We ran r2SCAN on CFe6Ta2 (I4/mmm, No. 139) and found that its density is 10.41 g/cm³, its energy above competing phases is 166 meV/atom, its cohesive energy is 5.79 eV/atom and its states at Fermi level is 0.56 per eV per atom.

When SrMn2PtTe6 (P-3m1) is calculated with r2SCAN, the density is 6.63 g/cm³, the energy above competing phases is 130 meV/atom, the cohesive energy is 3.40 eV/atom and the states at Fermi level is 0.33 per eV per atom.

When SiTi8 (C2/c, No. 15) is calculated with r2SCAN, the density is 4.59 g/cm³, the energy above competing phases is 29 meV/atom, the cohesive energy is 4.89 eV/atom and the states at Fermi level is 0.76 per eV per atom.

When La2ScN3 (Cm) is calculated with r2SCAN, the density is 6.19 g/cm³, the energy above competing phases is 71 meV/atom and the cohesive energy is 6.05 eV/atom.

We ran r2SCAN on Y2CoTi2N5 (Cm) and found that its density is 5.92 g/cm³, its energy above competing phases is 46 meV/atom, its cohesive energy is 6.18 eV/atom and its states at Fermi level is 0.01 per eV per atom.

We ran r2SCAN on Bi3O12RuSr2 (C2, No. 5) and found that its density is 6.52 g/cm³, its energy above competing phases is 23 meV/atom and its cohesive energy is 4.35 eV/atom.

When AsMn2O5 (C2/c, No. 15) is calculated with r²SCAN+U, the density is 4.43 g/cm³ and the energy above competing phases is 34 meV/atom.

When Co2Fe13Rh5 (I4/mmm, No. 139) is calculated with r2SCAN, the density is 8.99 g/cm³, the energy above competing phases is 19 meV/atom, the cohesive energy is 5.04 eV/atom and the states at Fermi level is 0.19 per eV per atom.

When IrRe (Pmma, No. 51) is calculated with r2SCAN, the density is 21.98 g/cm³, the energy above competing phases is -70 meV/atom, the cohesive energy is 7.65 eV/atom and the states at Fermi level is 0.45 per eV per atom.

We ran r2SCAN on LiO6OsSr3 (R-3c, No. 167) and found that its density is 6.15 g/cm³, its energy above competing phases is -75 meV/atom and its cohesive energy is 5.40 eV/atom.

We ran r2SCAN on InGa2Ge3 (Amm2) and found that its density is 5.96 g/cm³, its energy above competing phases is 62 meV/atom, its cohesive energy is 3.22 eV/atom and its states at Fermi level is 0.21 per eV per atom.

When O6RuY2 (C2/c, No. 15) is calculated with r2SCAN, the density is 5.46 g/cm³, the energy above competing phases is 21 meV/atom and the cohesive energy is 6.12 eV/atom.